Computed values

When intact adsorbed Hf(OEt)4 on amorphous SiO2 with a surface Si-CH3 density of 4.1 nm⁻² (adsorbed at an areal density of 0.34/nm²) is calculated with r²SCAN on r²SCAN+rVV10 geometries (remark: one small patch, and a learned potential made the glass), the vacuum level with the adsorbate relative to that of the adsorbate-free surface is 0.09 eV. When the solution-phase reaction [As(C3H2O4)(OH)4]⁻ + C3H4O4 ⇌ [As(C3H3O4)2(OH)4]⁻ in water (ligand, in any protonation state: malonate) is calculated with LC-ωPBE-D3(BJ)/SMD//B3LYP-D4 with no outer waters (remark: not checked against measurements, and ωB97M-V/SMD's mean absolute error on binding constants is 9.3 log units), the base-10 logarithm of the equilibrium constant at 25 °C is -4.2. When a Rh_Ga center in hexagonal GaN (charge 0, spin 1, about C3v symmetry, nucleus: N with 3 Ga at 1.96 Å and 1 Rh at 1.99 Å, 1.99 Å from the atom with the most spin) is calculated with PBEsol on HSE06 geometries, the ¹⁴N Fermi contact hyperfine constant is -0.55 MHz, the nitrogen-14 anisotropic hyperfine parameter (A∥ − a)/2 is -0.87 MHz, the ¹⁴N nuclear quadrupole coupling constant is 2.07 MHz and the ∫(ρ↑ − ρ↓) dV over the atom's Voronoi cell is 0.036 electrons. When a Ga atom (neighbours O at 1.86, 1.89, 2.02 and 2.21 Å; H at 1.59 Å; nearest metal Ga at 2.84 Å; 1.59 Å from the defect) at an O vacancy holding two H (charge 0; as two H on metals; the missing O was bonded to 2 Ga and 1 Zn; nearest metals Ga at 1.8 Å, Ga at 2.1 Å, Zn at 2.1 Å, Ga at 3.5 Å and Zn at 3.7 Å) in amorphous Ga-Zn mixed oxide with a molar Ga-to-Zn ratio of 1:1 is calculated with LAK on r²SCAN geometries (remark: such values missed their lab check; a learned potential made the glass; the sign means little, as η is near 1), the quadrupole interaction constant C_Q of the ⁷¹Ga nucleus is 24.3 MHz and the EFG asymmetry parameter η is 0.90. We ran DD-PBE0 on HSE06 geometries on a Ni_Zr center in m-ZrO2 (charge -1, spin 1/2, about C1 symmetry, nucleus: O with 1 Ni at 1.87 Å and 2 Zr at 2.06 to 2.14 Å, 1.87 Å from the atom with the most spin) and found that its isotropic hyperfine parameter a for ¹⁷O is -4.09 MHz, its anisotropic ¹⁷O hyperfine coupling constant b (A∥ = a + 2b) is 4.91 MHz, its ¹⁷O CQ is -5.87 MHz and its ∫(ρ↑ − ρ↓) dV over the atom's Voronoi cell is -0.037 electrons. We ran r²SCAN on an O atom (bonded to 2 In and 2 Zn; 3.18 Å from the defect) at an O vacancy holding one H (charge -1; as H on metal; the missing O was bonded to 1 Ga and 3 Zn; nearest metals Ga at 1.8 Å, Zn at 1.9 Å, Zn at 2.5 Å, Zn at 2.9 Å and Zn at 3.3 Å) in amorphous In-Ga-Zn oxide (In:Ga:Zn = 2:1:3) (remark: not checked against measurements; a learned potential made the glass; it may ionize in a larger cell; metals trap two of the electrons, and in HSE06 such forms are almost never as stable as charge +1; without the cell's charged background, about 0.2 eV higher per unit of positive charge; with the core hole its sign may differ) and found that its ΔEB(O 1s, initial state) with respect to the pristine-film O average is 0.22 eV and its O 1s binding energy shift in the initial-state approximation, relative to the same atom without the defect is 0.13 eV. When a Ga atom (bonded to 4 O; 3.39 Å from the defect) at an O vacancy holding two H (charge 0; as two H on metals; the missing O was bonded to 3 Ga; nearest metals Ga at 1.9 Å, Ga at 2.0 Å, Ga at 2.1 Å, Ga at 3.7 Å and Ga at 3.9 Å) in amorphous In-Ga mixed oxide with a molar In-to-Ga ratio of 1:5 is calculated with r²SCAN (remark: such values missed their lab check; a learned potential made the glass), the quadrupole interaction constant C_Q of the ⁷¹Ga nucleus is 19.7 MHz and the EFG asymmetry parameter η is 0.71. When the ligand transfer F* + SiHCl(CH3)2 → Cl* + SiHF(CH3)2, which hands Cl to a top Ga atom (originally bonded to 6 F) on six-coordinated surface site of GaF3(01-12) (2.01 nm^2 surface supercell) is calculated with r²SCAN+rVV10, the r(Cl–Ga) for the newly formed bond, product is 2.13 angstrom.